First-principles data

When the indium-magnesium pair (In_Ga–Mg_Ga) in monoclinic Ga2O3 (charge +1, spin 1, on the Ga site with 6 O at a mean 2.00 Å and the Ga site with 6 O at a mean 2.00 Å, about C1 symmetry) is calculated with HSE06, the N↑ − N↓ summed over all Ga atoms is -0.03 electrons, the N↑ − N↓ summed over all In atoms is 0.00 electrons, the N↑ − N↓ summed over all Mg atoms is -0.01 electrons and the N↑ − N↓ summed over all O atoms is 2.04 electrons.
When ruthenium on the gallium site in wurtzite GaN in P63mc (q = 0, S = 1/2, approximate Cs symmetry) is calculated with r2SCAN on HSE06 geometries, the N↑ − N↓ summed over all Ga atoms is 0.08 electrons, the N↑ − N↓ summed over all N atoms is 0.26 electrons and the N↑ − N↓ summed over all Ru atoms is 0.66 electrons.